{"compound": "a single Mo adatom at a close-packed step, with Zn in every second site of its edge, of Mo(110)", "method": "transition-state theory on PBEsol with r2SCAN+rVV10's prefactor", "remark": "the same calculation in r2SCAN+rVV10 missed its lab check on barriers; the adatom is metastable, as it's lower once it enters or rearranges the surface; the added element's arrangement is assumed", "hopping rate per path for step descent at 25 °C [s⁻¹]": 3.6e-27, "hopping rate per path for step descent at 100 °C [s⁻¹]": 2.8e-19, "hopping rate per path for step descent at 250 °C [s⁻¹]": 2.8e-10, "hopping rate per path for step descent at 400 °C [s⁻¹]": 2.7e-05}
{"compound": "gas-phase dissociative ionization e⁻ + La(tBu)Cl2 → La(tBu)Cl⁺ (rearranged) + Cl + 2 e⁻", "method": "B2GP-PLYP-D3(BJ)//ωB97X-D3(BJ)", "remark": "not checked against measurements", "thermochemical threshold at 0 K [eV]": 10.46}
{"compound": "diamond cubic Si", "space_group": "Fd-3m, #227", "system": "V(Si)–Se(Si), charge 0, spin 1, about C3v symmetry, nucleus: Si with 4 Si at 2.35 to 2.37 Å, 2.37 Å from the atom with the most spin, mean of 6 alike", "method": "PBEsol on HSE06 geometries", "remark": "the ground state is unsure; the isotropic part lacks core polarization", "isotropic hyperfine constant a(²⁹Si) [MHz]": -8.81, "anisotropic ²⁹Si hyperfine constant b (A∥ = a + 2b) [MHz]": -2.28}
{"compound": "amorphous SiOCN with 11% H (modelled as Si40O40N18C10H14)", "system": "reaction Si-N + H2 → Si-H + H-N of one molecule with one Si-N bond, at one 1.71 Å bond picked as typical, with the attacked Si bonded to 1 O and 3 N, and the leaving N to 3 Si at angles of 117° and 135° to the bond", "method": "r2SCAN+rVV10", "remark": "this method missed its lab check on reaction energies; the glass is a bond-switching model; the attacked bond doesn't fully break", "ΔrG at 25 °C and gas partial pressures of 1 bar each [eV]": 2.69, "ΔrG at 400 °C and gas partial pressures of 1 bar each [eV]": 3.21, "ΔrG at 900 °C and gas partial pressures of 1 bar each [eV]": 3.93}
{"compound": "SiHOC(CF3)(CHC(CF3)(O))(ads) → SiOC(CF3)(CHC(CF3)(O))(ads) + H(ads) on Rh(111)", "method": "rev-vdW-DF2", "remark": "not checked against measurements", "reaction energy with each species adsorbed separately [eV]": -0.20}
{"compound": "amorphous Si3N4 with 4.3 NH2 and 4.3 NH per nm²", "system": "reaction C5H9O2* + H* → tBuCOOH at a full inhibitor layer of pivalic acid (bound by tBuCOOH + NH2* → C5H9O2* + NH3; 3.4 per nm²), 1.16 nm² cell", "method": "transition-state theory on optB88-vdW//r2SCAN+rVV10", "remark": "r2SCAN+rVV10 missed its lab check on layers' densities and losses; a higher saddle may lie on the way; its edge-sharing tetrahedra may be unusually reactive; one patch of a glass that a learned potential made; the loss may only thin the layer; the slab has a lower form", "log10 of the net rate per site in s⁻¹ at 150 °C, ignoring competing reactions": -26.6, "log10 of the net rate per site in s⁻¹ at 250 °C, ignoring competing reactions": -17.9, "log10 of the net rate per site in s⁻¹ at 350 °C, ignoring competing reactions": -12.0, "log10 of the net rate per site in s⁻¹ at 450 °C, ignoring competing reactions": -7.8}
{"compound": "amorphous form of InGaZnO4", "system": "Zn atom (bonded to 4 O; 3.84 Å from the defect) at an O vacancy (charge 0; the missing O was bonded to 1 Ga and 2 Zn; nearest metals Zn at 1.6 Å, Ga at 1.7 Å, Zn at 1.8 Å, Zn at 2.7 Å and Zn at 3.3 Å)", "method": "HSE06 on r2SCAN geometries", "remark": "such values missed their lab check; a learned potential made the glass", "⁶⁷Zn quadrupole coupling C_Q (eQV_zz/h) [MHz]": 24.1}
{"compound": "bixbyite In2O3", "space_group": "Ia-3, #206", "system": "H(i)–C(O), in its lowest form at each charge", "method": "hybrid DFT (HSE06)", "remark": "not checked against measurements", "relaxation volume of the defect with charge +1, electron chemical potential at the VBM [Å³]": 9.1, "ΔV_rel (q = +1, EF = EC) [Å³]": 15.1, "lowest (most negative or least positive) strain derivative of the formation energy among defect orientations, (001) biaxial tension, charge state +1, Fermi level at the valence band maximum [meV/%]": -197, "maximum dE_f/dε over defect orientations for biaxial tensile strain in the (001) plane, q = +1, EF at the VBM [meV/%]": 81, "strain derivative of the defect formation energy for uniaxial stress along [110] (tensile strain positive), charge state +1, EF at the VBM, minimum over defect orientations [meV/%]": -124, "formation energy change per unit tensile strain under [110] uniaxial stress, highest value over orientations, q = +1, EF at the valence band maximum [meV/%]": 42}